DFT results

According to LDA, L12 USn3(111) surface (film 7.9 angstroms in thickness) (remark: not the ground state; doubtful) has a magnetization M of 0.60 μB/atom.

At the PBE0 level, a neutral K vacancy in KAuO2 (Cmcm) (48-atom cell) shows a calculated largest Eg near the Fermi energy of 3.002 eV, a net magnetic moment of the simulation cell (spin only) of 1 Bohr magnetons and a maximum spin magnetic moment on a single atom of 0.051 Bohr magnetons.

At the MGGAC level, MgSc2Hf(110) surface (P4/mmm, tetragonal) (film 4.5 angstroms in thickness) shows an electron work function of 3.36 eV.

According to PBEsol+DMFT, the (10-11) surface of Ni2AuSn2Sb2 (R-3m) (7.3 Å film) has a maximum long-time d-shell magnetic moment in the paramagnetic phase of 0.049 Bohr magnetons, a largest instantaneous d-shell magnetic moment of 0.955 Bohr magnetons and a m*/m_band of 1.113.

According to r2SCAN, Sc6FeZn5 (Immm, orthorhombic) has a formation energy from the elements of -0.33 eV/atom.

According to SevenNet-0 (machine-learned potential), ZrSnSiGeO8 (I-4m2) has an elastic stiffness constant C44 of 69.24 GPa, a highest Γ-point phonon frequency of the simulation cell of 924.0 1/cm, an E_mix (ref. Sn2SiGeO8 and Zr2SiGeO8, both I-4m2) of 8.067 meV atom⁻¹, a Poisson's ratio from the Hill-averaged bulk and shear moduli of 0.314, a longitudinal sound velocity vl (polycrystalline) of 7.510 km s⁻¹ and a polycrystalline transverse sound velocity of 3.910 km s⁻¹.

According to r2SCAN, an In dopant on a Mg site (site 1 of 3) in Mg5ZnGa6 (Immm, orthorhombic) (sublattice concentration 1/15) has a DOS within ~0.4 eV of EF of 0.323 states/eV per atom.

According to HSE06, a Cd dopant on an Al site (site 1 of 5) in Al5PSb4 (R3m, rhombohedral) (sublattice concentration 1/20) has a calculated largest Eg near the Fermi energy of 1.286 eV and a calculated E_LUMO − E_HOMO of 0.000 eV.